First-principles data

Q: What does r2SCAN+rVV10 give for the reaction O-WF5* + H2O2 → O-WF4(OOH)* + HF (co-reactant's ligand exchange; following O-H* + WF6 → O-WF5* + HF; the grafted W is bonded to one O of the surface) on hydroxylated α-cristobalite SiO2(101) with 4.9 single silanols per nm² (1.63 nm² simulation cell) (remark: not checked against measurements)?
A: The E_ads before reaction (negative = bound) is -0.76 eV, the reaction energy from separated reactants to separated products is 0.30 eV, the energy change from the separated reactants to the separated products, at the energetically preferred site found is -0.08 eV, the pre-desorption reaction energy, from separated reactants to adsorbed products is 0.03 eV and the desorption energy of the gaseous product is 0.27 eV.

Q: What does rev-vdW-DF2//r2SCAN+rVV10 give for the etch step HBr(g) → Br (on 1 Hf) + H (on 1 O) (HBr splitting its H-Br bond, starting over Hf and O) on amorphous HfO2 surface with an F coverage of 6.7 nm⁻² (in-plane supercell area: 1.19 nm2) (remark: not checked against measurements; one patch of a glass that a learned potential made; the surface is metastable, as it has a lower form)?
A: The E_ads before reaction (negative = bound) is -0.47 eV and the reaction energy referenced to the separated reactants is -0.90 eV.

Q: What does ωB97M-V//r2SCAN+rVV10 give for the reaction CH3(g) + H* → CH4(g) (abstraction by a radical) at a surface C atom on H-passivated 4H-SiC(000-1) (0.98 nm² simulation cell) (remark: not checked against measurements)?
A: The E_ads before reaction (negative = bound) is -0.12 eV, the reaction energy from separated reactants to separated products is -0.21 eV, the pre-desorption reaction energy, from separated reactants to adsorbed products is -0.36 eV and the desorption energy of the gaseous product is 0.15 eV.

Q: What does HSE06-D3(BJ)//r2SCAN+rVV10 give for the etch step (*Ge)2SiF2 + F2(g) → (*Ge)SiF3 + *GeF (F2 breaking the Si-Ge back bond; once the site has reacted with 1 F2) on Si0.5Ge0.5(100)-(2×1), with one F on each dimer atom (at a site where one Si atom starts bonded to F at 1.58, F at 1.59, Ge at 2.37, Ge at 2.37 Å, 1.22 nm² cell) (remark: not checked against measurements; one random arrangement of the alloy)?
A: The E_ads before reaction (negative = bound) is -0.05 eV, the reaction energy referenced to the separated reactants is -6.71 eV and the energy of reaction at the most stable site found, referenced to the separated reactants is -6.89 eV.

Task: estimate the HSE06-D3(BJ)//r2SCAN+rVV10 with a CCSD(T) cluster correction result for the reaction Si3H8(g) → SiH(SiH3)2* + H* (dissociative adsorption) at the two atoms of one dimer (bare Si and bare Si) on otherwise H-covered Si(001) with a (2×1) reconstruction (2.36 nm² simulation cell) (remark: not checked against measurements).
Answer: E_ads before reaction (negative = bound) -0.64 eV and energy of reaction, from isolated reactants to product -2.78 eV

Q: What does RPBE//r2SCAN+rVV10 give for the etch step HF(g) → F (on 1 Al) + H (on 1 O) (HF splitting its H-F bond, starting over Al and O) on bare amorphous Al2O3 (1.11 nm² cell) (remark: not checked against measurements; one patch of a glass that a learned potential made)?
A: The E_ads before reaction (negative = bound) is -0.47 eV and the reaction energy referenced to the separated reactants is -2.18 eV.

Task: estimate the rev-vdW-DF2//r2SCAN+rVV10 result for the reaction Ga(C2H5)3(g) → Ga(C2H5)2* + C2H5* (dissociative adsorption; Ga(C2H5)2 goes to the N rest atom and C2H5 to the Al adatom) at an adatom and the nearest rest atom (bare Al and bare N) on Al-adatom-stabilized clean AlN(000-1)-(2×2) surface (1.00 nm² simulation cell) (remark: not checked against measurements).
Answer: E_ads before reaction (negative = bound) -2.52 eV and energy of reaction, from isolated reactants to product -3.50 eV

Task: estimate the HSE06-D3(BJ)//r2SCAN+rVV10 result for the ligand transfer F* + BBr3 → Br* + BFBr2, which hands Br to the added Al atom (originally bonded to 5 F) on α-AlF3(01-12) with a single AlF3 ad-unit (in-plane supercell area: 1.92 nm2) (remark: not checked against measurements).
Answer: E_ads before reaction (negative = bound) -0.73 eV, reaction energy from the separated reactants to the separated products -0.37 eV, energy of the adsorbed product state with respect to the separated reactants -1.05 eV and product desorption energy 0.67 eV

Q: What does ωB97M-V//r2SCAN+rVV10 give for the ligand transfer F* + AlH(CH3)2 → H* + AlF(CH3)2, which hands H to a top Zr atom (originally bonded to 6 F) on β-ZrF4 (100) surface (in-plane supercell area: 1.54 nm2) (remark: not checked against measurements)?
A: The E_ads before reaction (negative = bound) is -1.75 eV, the reaction energy from the separated reactants to the separated products is 0.47 eV, the energy of the adsorbed product state with respect to the separated reactants is -1.57 eV and the product desorption energy is 2.04 eV.

Task: estimate the r2SCAN+rVV10 result for the ligand transfer F* + Hacac → acac* + HF, which hands acac to a top In atom (originally bonded to 6 F) on InF3 (01-12) (in-plane supercell area: 1.17 nm2) (remark: not checked against measurements).
Answer: E_ads before reaction (negative = bound) -1.27 eV, energy of the adsorbed product state with respect to the separated reactants -0.83 eV and reaction energy from the separated reactants to the separated products, in the surface's lowest form found -0.41 eV

Q: What does rev-vdW-DF2//r2SCAN+rVV10 give for the etch step HF(g) → F (on 1 Ti) + H (on 1 O) (HF splitting its H-F bond, starting over Ti and O) on bare anatase TiO2(101) (1.16 nm² cell) (remark: not checked against measurements)?
A: The E_ads before reaction (negative = bound) is -0.57 eV and the reaction energy referenced to the separated reactants is -1.03 eV.

Task: estimate the ωB97M-V//r2SCAN+rVV10 result for the reaction (O)2GaMe* + H2O → (O)2Ga(OH)* + CH4 (co-reactant's ligand exchange; following O-H* + GaMe3 → O-GaMe2* + CH4 and then O-H* + O-GaMe2* → (O)2GaMe* + CH4; the grafted Ga is bonded to two O and two OH of the surface) on hydroxyl-terminated β-Ga2O3(010), 5.8 terminal OH and 5.8 bridging OH per nm² (1.37 nm² simulation cell) (remark: not checked against measurements).
Answer: E_ads before reaction (negative = bound) -1.13 eV, reaction energy from separated reactants to separated products -0.43 eV, energy change from the separated reactants to the separated products, at the energetically preferred site found -0.81 eV, pre-desorption reaction energy, from separated reactants to adsorbed products -0.71 eV and desorption energy of the gaseous product 0.27 eV

Q: What does RPBE//r2SCAN+rVV10 give for the etch step CCl4(g) → CCl3 (on 2 Co) + Cl (on 3 Co), where the CCl3 is held only through its Cl, with no bond from its C to the surface (CCl4 breaking its C-Cl bond) on clean Co(0001) surface (in-plane supercell area: 0.84 nm2) (remark: not checked against measurements)?
A: The E_ads before reaction (negative = bound) is 0.57 eV.

Q: What does RPBE//r2SCAN+rVV10 give for the reaction O-H* + GaEt3 → O-GaEt2* + C2H6 (first ligand exchange) on hydroxylated wurtzite ZnO(0001), with 5.6 bridging OH per nm² (1.08 nm² cell) (remark: not checked against measurements; the polar slab has an unscreened field)?
A: The E_ads before reaction (negative = bound) is 0.04 eV, the reaction energy from separated reactants to separated products is -1.35 eV, the energy change from the separated reactants to the separated products, at the energetically preferred site found is -1.28 eV, the pre-desorption reaction energy, from separated reactants to adsorbed products is -0.96 eV and the desorption energy of the gaseous product is -0.38 eV.

Q: What does HSE06-D3(BJ)//r2SCAN+rVV10 give for the reaction Si3H8(g) → Si2H5* + SiH3* (dissociative adsorption) at the two atoms of one dimer (bare Ge and bare Ge) on otherwise Cl-covered Ge(001) with a (2×1) reconstruction (2.56 nm² simulation cell) (remark: not checked against measurements)?
A: The E_ads before reaction (negative = bound) is -1.08 eV and the reaction energy for the lowest-energy site found, from separated reactants to product is -2.54 eV.

Task: estimate the HSE06-D3(BJ)//r2SCAN+rVV10 with a ωB97M-V cluster correction result for the etch step (*N)2(*NH)Si(SH) + H2O(g) → (*N)2(*NH)Si(OH) + H2S(g) (H2O replacing SH) on β-Si3N4(0001) with surface group densities of 6.0 nm⁻² for NH2 and 6.0 nm⁻² for NH (lateral cell size: 1.50 nm²) (remark: not checked against measurements).
Answer: adsorption energy E_ads before reaction (negative = exothermic) -0.38 eV, reaction energy from separated reactants to separated products -0.61 eV, energy change on forming the adsorbed products from the separated reactants -0.98 eV and desorption energy of the gas-phase product 0.37 eV

Q: What does RPBE//r2SCAN+rVV10 give for the reaction Al(CH3)3(g) + H* → Al(CH3)2* + CH4(g) (exchange with a surface group; the molecule's C atom bonds to the surface group's H atom, and the rest of the molecule stays on the surface) at a surface N adatom on H-covered GaN(0001) with a 2×2 N-adatom reconstruction (1.05 nm² simulation cell) (remark: not checked against measurements)?
A: The E_ads before reaction (negative = bound) is 0.03 eV, the reaction energy from separated reactants to separated products is -0.87 eV, the pre-desorption reaction energy, from separated reactants to adsorbed products is -0.75 eV and the desorption energy of the gaseous product is -0.12 eV.

Q: What does RPBE//r2SCAN+rVV10 give for the reaction O-Ga(NMe2)2* + H2O → O-Ga(NMe2)(OH)* + HNMe2 (co-reactant's ligand exchange; following O-H* + Ga(NMe2)3 → O-Ga(NMe2)2* + HNMe2; the grafted Ga is bonded to one O and one OH of the surface) on amorphous InGaZnO4 surface bearing 6.9 OH groups per nm² (1.16 nm² simulation cell) (remark: not checked against measurements; one patch of a glass that a learned potential made)?
A: The E_ads before reaction (negative = bound) is -0.22 eV, the reaction energy from separated reactants to separated products is -0.82 eV, the pre-desorption reaction energy, from separated reactants to adsorbed products is -0.05 eV and the desorption energy of the gaseous product is -0.77 eV.

Task: estimate the RPBE//r2SCAN+rVV10 result for the reaction O-H* + ZnCl2 → O-ZnCl* + HCl (first ligand exchange) on hydroxylated rutile SnO2(110) at terminal and bridging OH coverages of 4.7 and 4.7 per nm² (1.29 nm² simulation cell) (remark: not checked against measurements; sensitive to the slab's thickness).
Answer: E_ads before reaction (negative = bound) -0.39 eV, reaction energy from separated reactants to separated products 0.45 eV, pre-desorption reaction energy, from separated reactants to adsorbed products 0.58 eV and desorption energy of the gaseous product -0.12 eV

Task: estimate the r2SCAN+rVV10 result for the reaction AlCl3 → AlCl2* + Cl* (dissociative adsorption) on Rh(111) clean surface (0.99 nm² simulation cell) (remark: not checked against measurements; r2SCAN+rVV10's magnetism here may be an artefact).
Answer: E_ads before reaction (negative = bound) -2.50 eV, energy of reaction, from isolated reactants to product -2.60 eV and reaction energy for the lowest-energy site found, from separated reactants to product -2.71 eV

Q: What does r2SCAN+rVV10 give for the reaction BH3(g) → BH2* + H* (dissociative adsorption) at the two atoms of one dimer (bare Si and bare Si) on clean Si(001)-2×1, with one As atom just under the site (2.36 nm² cell) (remark: not checked against measurements)?
A: The E_ads before reaction (negative = bound) is -2.05 eV and the energy of reaction, from isolated reactants to product is -1.95 eV.

Task: estimate the r2SCAN+rVV10 result for the reaction O-H* + AlMe3 → O-AlMe2* + CH4 (first ligand exchange) on amorphous Ta2O5 surface bearing 4.7 OH groups per nm² (1.27 nm² simulation cell) (remark: not checked against measurements; one patch of a glass that a learned potential made).
Answer: E_ads before reaction (negative = bound) -1.75 eV, reaction energy from separated reactants to separated products -2.94 eV, energy change from the separated reactants to the separated products, at the energetically preferred site found -3.28 eV, pre-desorption reaction energy, from separated reactants to adsorbed products -3.11 eV and desorption energy of the gaseous product 0.17 eV